DFT results

compound; space group; method; remark; formation energy [eV/atom]
MnZn12; Im-3; HSE06; doubtful; 0.1
VRh3Ga2; P4/mmm; HSE06; -; -0.8
TlK4CuO2S; P4/mmm; HSE06; -; -0.9
Cd4Hg2Se4TeS; Cm; PET-OMAD-S (machine-learned potential); -; -0.4
cubic antiperovskite Ca3GeO; Pm-3m; r2SCAN+D3(BJ); -; -1.8
BaAuSn2Ge; I4mm; PBEsol; -; -0.6
NaCdP; F-43m; MACE-MPA-0 (machine-learned potential); -; -0.3
CaRu2GeAs; I4mm; r2SCAN-L; -; -0.6
AgGeSiAsP2; P1; SevenNet-0 (machine-learned potential); doubtful: it relaxed to a cell whose proportions differ from the given one's by over 8%; -0.1
Ga2S2Se; I41md; revTPSS; doubtful: it includes the strain energy of another functional's geometry; -0.7
Cd3MoN4; Pmn21; r2SCAN+rVV10; -; -0.1
Li2PbGeTeS2Se; Cm; rVV10; doubtful: it includes the strain energy of another functional's geometry; -0.7
In3GaAlAs2Sb3; Cm; PBEsol; -; -0.1
In6PN4Sb; P3m1; HSE06; doubtful: it includes the strain energy of another functional's geometry; 0.1
W6RuCo; Pm-3; r2SCAN; -; 0.2
Li2Mg2SbBi; P4mm; HSE06; -; -0.5